Calculated properties

[rigid-ion Morse (force field)] ordered Mg₀.₅Zn₀.₅O (R3̄m, rhombohedral), +2.4% biaxial strain in the (0001) plane, other dimensions held (remark: without LO-TO splitting): highest zone-center phonon frequency = 666 cm⁻¹
[MACE-MPA-0 (machine-learned potential)] W₅Co₃Pt₂ intermetallic (P4/mmm, tetragonal): formation energy = -0.05 eV per atom